Within r²SCAN on HSE06 geometries, the point defect Cd<sub>Al</sub> in 2H-aluminium nitride (charge +1, spin 1, about C1 symmetry, nucleus: Al with 4 N at 1.88 to 1.90 Å, 1.9 Å from the atom with the most spin, mean of 2 alike) (remark: the isotropic part lacks core polarization) is found to have an isotropic ²⁷Al hyperfine coupling a of -9.19 MHz and an axial ²⁷Al hyperfine coupling b (A∥ = a + 2b) of 0.36 MHz.
Within r²SCAN on HSE06 geometries, the point defect Li<sub>Zr</sub> in baddeleyite (zirconium(IV) oxide) (charge -2, spin 1/2, about C1 symmetry, nucleus: O with 2 Zr at 2.17 to 2.23 Å and 1 Li at 2.18 Å, with the most spin) (remark: this charge is never the stable one; in a test radical the isotropic part was over 25% off the all-electron value) is found to have an isotropic ¹⁷O hyperfine coupling a of -91.0 MHz and an axial ¹⁷O hyperfine coupling b (A∥ = a + 2b) of -123 MHz.
Within HSEsol, the Zn<sub>Al</sub>–Zn<sub>Al</sub> complex in α-aluminum(III) oxide (global-minimum configuration found for each charge state) (remark: not checked against measurements) is found to have a relaxation volume (charge -1, Fermi level at the valence band top) of 9.1 Å³ and a relaxation volume (charge -1, Fermi level at the conduction band bottom) of 1.2 Å³.
Within HSE06, an O vacancy near the monoclinic-ZrO<sub>2</sub>(001)/amorphous-SiO<sub>2</sub> interface (0.5 Å into the monoclinic ZrO2 from interface 2, at a site bonded to 1 Si + 2 Zr, Fermi level at the VBM of monoclinic ZrO2, against O2 molecules) (remark: one site in one model; not checked against measurements) is found to have a formation energy (charge +1) of 2.32 eV and a formation energy (charge 0) of 5.73 eV.
Within HSE06 ΔSCF on r²SCAN+rVV10 geometries, an N atom (in C2H8N, which has no bond to the surface; bonded to 2 H and 2 C; donating 2 H bonds to O) of reacted HNMe2 (turned into C2H8N (with H from the slab, with no bond to the surface)) on TiO<sub>2</sub>(001) (anatase, hydroxylated, terminal OH at 4.7 nm⁻²) (areal coverage of 0.78 per square nanometer) (remark: not checked against measurements; the real surface's full reconstruction is left out; other products may be lower) is found to have a core-level N 1s binding-energy shift (relative to N bonded to H and 2 C in gaseous HNMe2) of 2.33 eV.
The point defect Y<sub>Ca</sub> in fluorite calcium difluoride (spin magnetic moments of 1 and 0 μB in charge states 0 and -1, respectively, metastable in charge state 0) was studied in HISS (remark: one charge is never the lowest (negative U); such barriers missed their lab check, and real ones can be far lower), where its classical capture barrier from the configuration-coordinate curves (electron capture at charge 0) equals 0.01 eV and its Marcus capture barrier (electron capture at charge 0) equals 0.01 eV.
Within r2SCAN, the Mg<sub>Ga</sub>–V<sub>P</sub> complex in cubic gallium monophosphide (defect charge of +2) (remark: such values missed their lab check, which had only other elements; one k-point can split like atoms by about 0.3 eV) is found to have an initial-state P 2p binding-energy shift from the perfect crystal (mean over 3 atoms 3.0 Å from the defect's centre) of -0.08 eV, an initial-state Ga 2p binding-energy shift from the perfect crystal (mean over 3 atoms 3.6 Å from the defect's centre) of 1.31 eV, an initial-state P 2p binding-energy shift from the perfect crystal (mean over 4 atoms 4.1 Å from the defect's centre) of 0.74 eV, an initial-state Ga 2p binding-energy shift from the perfect crystal (mean over 3 atoms 4.7 Å from the defect's centre) of 0.31 eV and an initial-state P 2p binding-energy shift from the perfect crystal (mean over 3 atoms 5.0 Å from the defect's centre) of 0.78 eV.
Within LAK on r²SCAN geometries, an O atom (bonded to 3 Ga; 2.89 Å from the defect) at interstitial H (charge -1; as H on metal; nearest metals Ga at 1.6 Å, Ga at 2.1 Å, Ga at 2.5 Å, Ga at 3.0 Å and Ga at 3.7 Å) in amorphous gallium zinc oxide with an atomic Ga:Zn ratio of 5:1 (remark: such values missed their lab check; a learned potential made the glass; usually not the lowest form at this charge; includes a lasting rearrangement of the glass) is found to have a quadrupole coupling C_Q of ¹⁷O of 3.97 MHz.
Within rev-vdW-DF2, CoCp2 adsorbed on bare NiSi(010), in the setting Pnma, whose b is the shortest axis (molecular adsorbate, areal density 0.89 nm⁻²) (remark: may include a relaxation of the slab itself; partly dissociated, with a bond stretched by over 18%; the thin slab distorts; the surface is metastable, as it has a lower form; a bond of the surface opens) is found to have a shortest bond from adsorbate Co to surface Si of 2.29 Å.
gaseous SiMe2F(NHSiMe3) (name: fluorodimethyl(trimethylsilylamino)silane) was studied in G0W0@ωB97X-D3(BJ)//ωB97X-D3(BJ) (remark: not checked against measurements), where its binding energy of occupied level 19 (counted from the highest, with levels of like energy grouped) equals 22.1 eV, its binding energy of occupied level 20 (counted from the highest, with levels of like energy grouped) equals 22.9 eV, its binding energy of occupied level 21 (counted from the highest, with levels of like energy grouped) equals 26.1 eV and its binding energy of occupied level 22 (counted from the highest, with levels of like energy grouped) equals 36.2 eV.
the reaction Al(CH3)Cl2* → Al(CH3)Cl* + Cl* on Al/Ru-terminated RuAl(110) was studied in rev-vdW-DF2 (remark: this method puts whole depositions too far uphill), where its reaction energy (each species adsorbed separately) equals -0.02 eV.
Within HSE06, the S<sub>C</sub>–F<sub>i</sub> complex in 4H-carborundum (4H polytype, charge 0, spin 1/2, on the hexagonal site of C, about Cs symmetry, nucleus: F with 3 Si at 1.88 to 1.95 Å, part of the defect, 4.38 Å from the atom with the most spin) (remark: probably depends on the cell's size; in a test radical the isotropic part was over 25% off the all-electron value) is found to have an isotropic ¹⁹F hyperfine coupling a of 4.22 MHz and an axial ¹⁹F hyperfine coupling b (A∥ = a + 2b) of 3.01 MHz.
the gas-phase protonolysis Ir(hfac)(CO)2 + HI → IrI(CO)2 + Hhfac (Hhfac: hexafluoroacetylacetone (enol), hfac: hexafluoroacetylacetonate) was studied in PBE0-D3(BJ)//ωB97X-D3(BJ) (remark: the same calculation in ωB97M-V missed its lab check on transition metals' reaction enthalpies), where its reaction enthalpy at 298 K equals 56.5 kJ/mol.
Within HSE06 ΔSCF on r²SCAN+rVV10 geometries, an F atom (in a molecule with no bond to the surface; bonded to Cl; accepting an H bond from O; one of 2 alike) of intact adsorbed ClF3 on OH/H-terminated Si(100)-(2×1) (one of each per dimer, all OH on the same side of the dimer row) (areal coverage of 0.85 per square nanometer) (remark: not checked against measurements; the surface is metastable, as it has a lower form; at best metastable, as a reacted form is lower; less sure, as electrons probably drifted into a level that the hole pulls down) is found to have a core-level F 1s binding-energy shift (relative to F bonded to Cl in gaseous ClF3, F-Cl 1.71 Å) of -3.54 eV.
Within rev-vdW-DF2 on r²SCAN+rVV10 geometries, the reaction Si-Si + H2S → Si-SH + H-Si of one molecule with one Si-Si bond in amorphous hydrogenated silicon with 10 at.% hydrogen content (simulated as H<sub>12</sub>Si<sub>108</sub>) (typical homopolar bond of 2.29 Å, target Si with 1 H and 3 Si neighbours, departing Si with 4 Si neighbours making 103°, 113°, 123° with the bond) (remark: not checked against measurements; a learned potential made the glass; some cells of the glass have a lower form) is found to have an energy of the molecule beside the bond before it reacts (relative to the free gas and the empty glass) of 0.31 eV.
HfCp(NMe2)3 adsorbed on bare Ni(111) (coverage 1.20 per nm², intact) was studied in rev-vdW-DF2 (remark: partly dissociated, with a bond stretched by over 18%), where its shortest bond from adsorbate Hf to surface Ni equals 2.64 Å.
Within rev-vdW-DF2, the dissociation of adsorbed CH<sub>2</sub>CHCH into adsorbed C<sub>2</sub>H<sub>2</sub> and CH<sub>2</sub> on the Al-terminated NiAl(100) surface (remark: not checked against measurements) is found to have a reaction energy (each species adsorbed separately) of -0.36 eV.
HF(ad) → F(ad) + H(ad) on the Al-terminated D0₂₃ ZrAl<sub>3</sub>(110) slab was studied in harmonic transition-state theory on RPBE//rev-vdW-DF2, where its log10 of the forward rate constant in s⁻¹ (200 °C) equals 11.5, its log10 of the forward rate constant in s⁻¹ (300 °C) equals 11.6, its log10 of the forward rate constant in s⁻¹ (400 °C) equals 11.7, its log10 of the backward rate constant in s⁻¹ (300 °C, per site at unit coverages) equals -2.9 and its log10 of the reaction probability per collision from the gas (300 °C) equals -2.1.
Pt at the Mo(110)/α-quartz SiO<sub>2</sub>(0001) coincidence interface with O-terminated SiO<sub>2</sub> (Γ = 1/1.19 atoms/nm², 17:6 interface supercell, twisted by 4.7°, SiO<sub>2</sub> lattice strained -0.9% and -4.3%) was studied in r2SCAN (remark: not checked against measurements; an idealized interface, with no sites tried inside the SiO2; the partner has distorted), where its segregation energy from a substitutional site in bulk Mo (negative if bound) (most stable site) equals -1.34 eV.
Within r2SCAN, cleavage along the (111) plane of indium monoarsenide (InAs) [F-43m] (remark: this method missed its lab check; may depend on the slab's thickness; leaves out plastic flow and lattice trapping) is found to have a Griffith mode-I fracture toughness (lowest over the crack front's directions) of 0.34 MPa m^0.5 and a Griffith mode-I fracture toughness (highest over the crack front's directions) of 0.344 MPa m^0.5.
CaAu2 [Imma] was studied in RPBE + Boltzmann transport (remark: the same calculation in r2SCAN missed its lab check), where its electron mean free path at 295 K, as ρλ over the phonon-limited resistivity (along a) equals 11.1 nm, its electron mean free path at 295 K, as ρλ over the phonon-limited resistivity (along b) equals 9.55 nm, its electron mean free path at 295 K, as ρλ over the phonon-limited resistivity (along c) equals 10.3 nm, its current-weighted electron mean free path at 295 K (along a) equals 11.8 nm, its current-weighted electron mean free path at 295 K (along b) equals 10.2 nm and its current-weighted electron mean free path at 295 K (along c) equals 10.8 nm.
Within HSE06, Ga on Hf's site next to interstitial H in HfZrO4 [Pc] (polar orthorhombic phase, Hf and Zr in alternate (001) planes, charge -1, spin 1/2, about C1 symmetry, nucleus: Zr with 7 O at 2.03 to 2.28 Å, 3.28 Å from the atom with the most spin) (remark: this charge is never the stable one; the isotropic part is numerically unsure by about 3 MHz; the isotropic part lacks core polarization) is found to have a principal ⁹¹Zr hyperfine value (smallest in size) of -2.04 MHz, a principal ⁹¹Zr hyperfine value (middle in size) of -2.54 MHz and a principal ⁹¹Zr hyperfine value (largest in size) of -3.68 MHz.
Co(tmeda)Cl2 adsorbed on Co/Si-terminated CoSi(100) precovered with 2.6 N(CH3)2 per nm² (1.56 nm² cell, tmeda: tetramethylethylenediamine) was studied in rev-vdW-DF2 (remark: an adsorbed state may be short-lived), where its shortest bond from adsorbate Co to surface Si equals 2.22 Å, its shortest bond from adsorbate Co to surface Co equals 2.59 Å, its shortest bond from adsorbate N to surface Co equals 2.23 Å, its shortest bond from adsorbate Cl to surface Co equals 2.27 Å, its longest C-N bond length within the adsorbate equals 1.49 Å and its C-C bond length within the adsorbate equals 1.52 Å.
Interstitial As in zinc-blende ZnS [F-43m] was studied in r²SCAN with HSE06 band edges (remark: a lower state may be missing; an unsure finite-size correction; may be too deep; a charge may not be stable; the host's gap may be too narrow; the guest may have taken a host atom's site), where its transition level above valence band (+3/+2) equals 0.60 eV and its transition level below conduction band (+3/+2) equals 2.78 eV.
Si on Hf's site near the interface of amorphous HfO2 on amorphous In3GaZn2O8 (0.2 Å into the amorphous In3GaZn2O8 from interface 1, at a site bonded to 6 O) was studied in HISS (remark: one site in one model; a metastable level in HSE06; the glass itself may hold the carrier; includes a wider rearrangement of the stack; the same calculation in HSE06 missed its lab check), where its transition level above valence band of amorphous In3GaZn2O8 (+1/0) equals 0.95 eV.
SiH<sub>3</sub>SiH<sub>2</sub>SiH<sub>2</sub> on Si-terminated TaSi<sub>2</sub>(10-12) with 11.8 preadsorbed Si atoms per nm² (simulation cell of 1.53 nm² in the surface plane) was studied in r²SCAN+rVV10//rev-vdW-DF2 (remark: the same calculation in rev-vdW-DF2 missed its lab check on clean surfaces; an adsorbed state may be short-lived), where its change in adsorption energy from the clean surface (positive if weaker) equals 0.57 eV.
RuO<sub>4</sub> on OH/H-terminated Ge(100)-(2×1), one of each per dimer, with the OH groups all on one side of the dimer row (molecular adsorbate, areal density 0.78 nm⁻²) was studied in r²SCAN+rVV10 in VASP (remark: not checked against measurements; the gap nearly closes, so it's sensitive to the cell and method; at best metastable, as a reacted form is lower in r2SCAN+rVV10), where its adsorption energy (negative if bound) equals -0.82 eV.
Within r²SCAN+rVV10 on r²SCAN geometries, cleavage through a sheet of Cr on Ru sites in the (0001) plane of Ru [P63/mmc] (3.95 Cr per nm² or 1 per 4 primitive cells of the plane, neutral cell, cut between atomic planes 2.13 Å apart) (remark: the same calculation in r2SCAN missed its lab check; r2SCAN probably overstates the clean faces' magnetism) is found to have a change in the relaxed work of separation per Cr atom (its segregation energy from the crystal to the new surface, negative if it embrittles) of -0.24 eV and a relative change in the relaxed work of separation (from the pure crystal's) of -2.3 %.
Within r²SCAN+rVV10, GaN(10-10) with one NH<sub>2</sub> on each top Ga and one H on each top N, with adsorbed MoO<sub>2</sub>Cl<sub>2</sub> (molecular adsorbate, areal density 1.01 nm⁻²) is found to have a shortest bond from adsorbate Mo to surface N of 2.22 Å, a shortest hydrogen bond (N-H···O, from the surface's H to the acceptor) of 2.14 Å, a largest change in Mo-Cl bond length on adsorption of 0.308 Å and a largest change in Mo-O bond length on adsorption of 0.043 Å.
a bilayer of H-MoSeTe (Se-Mo-Te from the bottom) on H-MoSeTe (Te-Mo-Se from the bottom) sliding from AbA BcB to AbA CaC stacking (registry given bottom first, anions in caps) was studied in rev-vdW-DF2 (remark: the same calculation in r2SCAN+rVV10 missed its lab check; sensitive to the choice of valence shells), where its width of a shear domain wall (Frenkel-Kontorova model) equals 3.42 nm.
zinc blende GaN with Ca on 12.5% of the cation sites and Ge on 12.5% of the cation sites (stress-free, one quasi-random Ga36Ca6Ge6N48 cell) was studied in r²SCAN+rVV10 (remark: not checked against measurements), where its lattice constant a equals 4.571 Å.
initially unpassivated In<sub>0.5</sub>Ga<sub>0.5</sub>As(110) with chlorine adsorbed to an areal density of 2.7 atoms/nm² (lateral cell area of 1.46 nm²) was studied in r²SCAN+rVV10 (remark: a rebuilt layer, which a real surface needn't reach; the alloy is an ordered stand-in; this method missed its lab check on level shifts), where its highest occupied level of the slab's upper half (relative to vacuum) equals -6.09 eV and its lowest unoccupied level of the slab's upper half (relative to vacuum) equals -4.89 eV.